hexagonal Al3Zr4 [P6/mmm], 0.2 at.% excess Al by PBEsol + transition-state theory with r²SCAN vibrations (remark: the same calculation in r2SCAN missed its lab check on diffusion in compounds; leaves out a mechanism that could be faster; a lower path may exist) → activation energy for net-transport (non-tracer) diffusion of Al along the c axis at 300 °C 4.26 eV, lg D of Al parallel to c at 100 °C, mass-transport diffusivity rather than tracer diffusivity, D in cm² s⁻¹ -57.7, lg D of Al parallel to c at 300 °C, mass-transport diffusivity rather than tracer diffusivity, D in cm² s⁻¹ -37.7, lg D of Al parallel to c at 400 °C, mass-transport diffusivity rather than tracer diffusivity, D in cm² s⁻¹ -32.1
amorphous 3:1:1 indium-gallium-zinc oxide, O atom (neighbours Zn at 1.98 Å (which has 5 O), Zn at 2.05 Å (5 O), In at 2.08 Å (5 O), In at 2.46 Å (6 O)), defect-free, quenched sample 1, 1 eV broadening, energy scale calibrated to ZnO's measured peak by LAK with a full core hole on r²SCAN geometries (remark: such values missed their lab check; a learned potential made the glass) → O K-edge XANES onset energy at σ = 0.25 Mb 531.50 eV, O K-edge XAS centroid (528–548 eV) 538.23 eV, energy of the 1st of 3 peaks in the oxygen K-edge X-ray absorption spectrum 535.0 eV, hν at the 2nd of 3 O K-edge absorption maxima 538.6 eV, hν at O K-edge XAS peak 3 of 3 546.0 eV
a-InGaZnO4 model prepared by cooling at 270 K/ps, In atom (neighbours O at 2.07, 2.08, 2.09, 2.16 and 2.57 Å; nearest metal Zn at 3.03 Å; 3.21 Å from the defect) at interstitial H (charge +1; as a hydroxyl; nearest metals Ga at 2.3 Å, Ga at 2.5 Å, In at 3.2 Å, Ga at 3.4 Å and In at 3.5 Å) by HSE06 ΔSCF on r²SCAN geometries (remark: not checked against measurements; a learned potential made the glass; includes a lasting rearrangement of the glass; without the cell's charged background, about 0.2 eV higher per unit of positive charge) → In 3d XPS binding energy shift vs. the mean over In atoms in the defect-free film 0.81 eV
(31-42) twin boundary in WC-type WC by DFT-r2SCAN → shortest carbon-carbon distance 1.49 Å, d_min(C-W) 2.06 Å, shortest tungsten-tungsten distance 2.47 Å